DFT results

Calculations on the reaction N-H* + Ir(MeCp)(chd) → N-Ir(chd)* + MeCpH (Ir(MeCp)(chd) = (1,3-cyclohexadiene)(methylcyclopentadienyl)iridium) on amorphous Si$_3$N$_4$ with 4.3 NH$_2$ and 4.3 NH per 100 Å² of surface (lateral cell area: 1.16 nm²) with r²SCAN+rVV10 (remark: includes a surface proton's move; its edge-sharing tetrahedra may be unusually reactive; one patch of a glass that a learned potential made; the slab has a lower form) yield an Ir–N bond length of the newly formed bond in the product of 2.20 Å.